Calculations on monolayer NbOBr2 (NbOI2 type) (at -2% strain along the halogen-bridged axis with the other axis held, uniform polarization reversal at fixed lattice, s is the path length over all atoms) with r2SCAN+rVV10 (remark: not checked against measurements) yield an energy relative to the start at s = 0.04 Å of 3.3 meV per 8-atom cell, an energy relative to the start at s = 0.09 Å of 11.2 meV per 8-atom cell, an energy relative to the start at s = 0.14 Å of 17.5 meV per 8-atom cell, an energy relative to the start at s = 0.2 Å of 11.5 meV per 8-atom cell and an energy relative to the start at s = 0.25 Å of 8.5 meV per 8-atom cell.